DFT results

compound & space group & system & theory & remark & result \\
\hline
PbTiF6 & Fm-3m, no. 225 & - & MVS & - & hole mass (harmonic mean over directions) 0.724 m_e \\
MgPbSn4Se3S3 & P2/m, no. 10 & - & vdW-DF2 & - & volume 29 Å³/atom \\
HfTiSi & I4/mmm, no. 139 & - & MACE-MPA-0 (machine-learned potential) & - & elastic constant C44 98.48 GPa; Poisson's ratio (Hill average) 0.280 \\
BaCa2O3 & Immm & - & MACE-MPA-0 (machine-learned potential) & without LO-TO splitting & top optical phonon 436 cm-1 \\
HfTi3Pd2 & P4mm, no. 99 & - & DFT-PBEsol & - & elastic constant C33 179.6 GPa; elastic constant C44 85.76 GPa; Drude plasma energy (mean over directions) 4.201 eV; Drude plasma energy (in the basal plane) 4.507 eV; Drude plasma energy (along c) 3.508 eV; resistivity times mean free path, ρλ (mean over directions) 12.16 10⁻¹⁶ Ω m² \\
BaAuZn2 & R3m, no. 160 & - & DFT-HSE06 & - & lowest optical phonon at the zone centre (negative if imaginary) 50.27 cm⁻¹ \\
BaSbO3 & R-3 & -1.5% biaxial strain in the (11-20) plane & DFT-r2SCAN & - & lowest optical phonon at the zone centre (negative if imaginary) 49.31 cm⁻¹ \\
Ca2La4Sn2CN & I4/mmm, no. 139 & - & SCAN+rVV10 & - & density of states within about 0.4 eV of the Fermi level 0.313 states/eV per atom \\